According to r2SCAN, orthorhombic ScV2N2 (Immm) has a λ of 0.414 and an electron mean free path λ (300 K) of 6.198 nm.